Calculated properties

## amorphous mixed oxide of indium, gallium and zinc in the atomic proportions 2:1:3, Zn atom (bonded to 4 O at 1.92 to 2.04 Å), undefected host, quenched structure no. 1
r2SCAN with semicore states results
remark: such values missed their lab check; a learned potential made the glass
C_Q(⁶⁷Zn): 30.1 MHz

## Pca21-phase ZrO2 doped with 3.12% La and 3.12% Y (cation-site basis) and containing 1.56% compensating O vacancies (O-site basis), stress-free, single Zr30LaYO63 special quasirandom structure, lowest-barrier path found without constraints for polarization reversal in 32 formula units
HSE06 on r2SCAN+rVV10 geometries results
computed electronic band gap (at the transition state): 5.1 eV

## Mo, phosphorus on a lattice site
RPBE results
remark: the same calculation in PBEsol missed its lab check
isotropic elastic dipole (positive for lattice expansion): -6.9 eV

## indium gallium oxide (amorphous, 1 In per 5 Ga), O atom (bonded to 3 Ga; 3.66 Å from the defect) at interstitial H (charge -1; as a hydroxyl; nearest metals Ga at 2.5 Å, In at 2.6 Å, Ga at 2.7 Å, Ga at 3.0 Å and Ga at 3.1 Å)
LAK on r2SCAN geometries results
remark: such values missed their lab check; a learned potential made the glass; metals trap two of the electrons, and in HSE06 such forms are almost never as stable as charge +1
¹⁷O QCC (C_Q): 4.03 MHz